{"compound": "platinum telluride PtTe", "space_group": "R-3m, #166", "system": "freestanding sheet, 3 layers", "method": "r2SCAN meta-GGA", "near-Fermi-level density of states (DOS, window half-width ≈ 0.2 eV) [states/eV per atom]": 0.458}
{"compound": "barium platinum silicide BaPtSi", "system": "slab cut parallel to the (001) plane, about 10 Å thick (on the ordered crystal's own axes), with Ge for the outermost Pt", "method": "DFT-LDA", "near-Fermi-level density of states (DOS, window half-width ≈ 0.2 eV) [states/eV per atom]": 0.501}
{"compound": "CuPt-ordered InAs0.5Sb0.5", "method": "r²SCAN+D3(BJ)", "near-Fermi-level density of states (DOS, window half-width ≈ 0.2 eV) [states/eV per atom]": 0.027}
{"compound": "Sc2VN3", "space_group": "P-3m1", "system": "(10-10) surface, 10.5 Å film", "method": "DFT-LDA", "near-Fermi-level density of states (DOS, window half-width ≈ 0.2 eV) [states/eV per atom]": 0.394}
{"compound": "ruthenium oxide RuO2", "system": "slab cut parallel to the (100) plane, about 9 Å thick, with S for the outermost O", "method": "DFT (PBEsol)", "near-Fermi-level density of states (DOS, window half-width ≈ 0.2 eV) [states/eV per atom]": 0.681}
{"compound": "strontium copper antimonide SrCu2Sb2", "space_group": "P4/nmm, #129", "system": "(100)-oriented surface, 6.8 Å film", "method": "r2SCAN meta-GGA", "remark": "doubtful", "near-Fermi-level density of states (DOS, window half-width ≈ 0.2 eV) [states/eV per atom]": 0.359}
{"compound": "Cu3Au-type NaPb3", "system": "(111)-oriented surface, 14.0 Å film", "method": "revPBE+D3(BJ)", "near-Fermi-level density of states (DOS, window half-width ≈ 0.2 eV) [states/eV per atom]": 0.391}
{"compound": "WC-type MoN", "space_group": "P-6m2, #187", "system": "(11-20)-oriented surface, 8.6 Å film", "method": "DFT (PBE)", "near-Fermi-level density of states (DOS, window half-width ≈ 0.2 eV) [states/eV per atom]": 0.601}
{"compound": "Ag-In-Bi compound AgInBi", "space_group": "Imm2, #44", "system": "(010)-oriented surface, 10.6 Å film", "method": "r2SCAN meta-GGA", "near-Fermi-level density of states (DOS, window half-width ≈ 0.2 eV) [states/eV per atom]": 0.531}
{"compound": "As", "space_group": "Cmce", "method": "r2SCAN meta-GGA", "near-Fermi-level density of states (DOS, window half-width ≈ 0.2 eV) [states/eV per atom]": 0.052}
{"compound": "δ′-NTi2", "space_group": "I4_1/amd, #141", "method": "r2SCAN meta-GGA", "near-Fermi-level density of states (DOS, window half-width ≈ 0.2 eV) [states/eV per atom]": 0.413}
{"compound": "niobium molybdenum silicide Nb2MoSi6", "space_group": "C222, #21", "method": "DFT (PBEsol)", "near-Fermi-level density of states (DOS, window half-width ≈ 0.2 eV) [states/eV per atom]": 0.340}
{"compound": "nickel silicide NiSi", "space_group": "Pmmn, #59", "system": "(110)-oriented surface, 8.8 Å film", "method": "r2SCAN meta-GGA", "near-Fermi-level density of states (DOS, window half-width ≈ 0.2 eV) [states/eV per atom]": 0.239}
{"compound": "ClNTi2", "space_group": "P-3m1, #164", "system": "(10-10)-oriented surface, 7.9 Å film", "method": "DFT (PBE)", "near-Fermi-level density of states (DOS, window half-width ≈ 0.2 eV) [states/eV per atom]": 0.576}
{"compound": "ZrNiSi2", "space_group": "Pmn21", "system": "(100) surface, 5.8 Å film", "method": "optB86b-vdW", "near-Fermi-level density of states (DOS, window half-width ≈ 0.2 eV) [states/eV per atom]": 0.649}
{"compound": "ordered Mo0.5W0.5Si2", "space_group": "Cmmm, #65", "system": "(100)-oriented surface, 9.0 Å film", "method": "DFT (PBEsol)", "near-Fermi-level density of states (DOS, window half-width ≈ 0.2 eV) [states/eV per atom]": 0.456}